Computed values

Task: estimate the r2SCAN meta-GGA result for an O atom (bonded to 1 In and 2 Ga; 2.63 Å from the defect) at interstitial H (charge -1; as a hydroxyl; nearest metals Ga at 2.4 Å, In at 2.8 Å, In at 2.8 Å, Ga at 2.9 Å and Zn at 2.9 Å) in amorphous InGaZnO4 of low density (5.53 g/cm³) (remark: not checked against measurements; a learned potential made the glass; it may ionize in a larger cell; metals trap two of the electrons, and in HSE06 such forms are almost never as stable as charge +1; includes a lasting rearrangement of the glass; without the cell's charged background, about 0.2 eV higher per unit of positive charge; with the core hole its sign may differ).
Answer: initial-state O 1s core-level shift (CLS) from the mean O binding energy in the defect-free film -0.37 eV and initial-state O 1s core-level binding energy shift relative to the same atom in the defect-free structure -0.27 eV